PET-OMat-S (machine-learned potential) predicts that Pt₂Pd₃ (C2/m, #12) has a formation energy of -0.04 eV/atom. PBEsol predicts that a nanosheet of HfSnS₂Te₂ (remark: doubtful) has a work function of 5.64 eV. LAK predicts that a (0001) slab of hexagonal diamond (C) (10.4 Å film, hydrogen-capped) has an ionization energy of 3.36 eV. LDA gives a neutral germanium vacancy defect (next to 1 Ge and 3 Si) in Sn₂SiGe₃ (P3m1, #156) (24-atom cell, from the pure elements) (remark: doubtful: it includes the strain energy of another functional's geometry) a formation energy of 1.65 eV.